Q: What does PBEsol give for the (11-20) surface of LuAgTe2 (P-3m1) (10.6 Å film)?
A: The surface energy per unit area is 0.60 J/m².

Task: estimate the HSE06 result for the hexagonal TmH3 (0001) surface (P63/mmc, hexagonal) (12.8 Å thin film).
Answer: maximum atom-resolved spin moment 1.957 μ_B

Q: What does HSE06 give for Se_P in tetragonal LaCo2SiP (I4mm, tetragonal) (1/5 substitution) (remark: doubtful)?
A: The substitution energy is 0.52 eV.

Task: estimate the N12-SX result for the cubic TiRhAs (110) surface (F-43m, cubic) (10.3 Å thin film).
Answer: calculated minimum direct energy gap 0.574 eV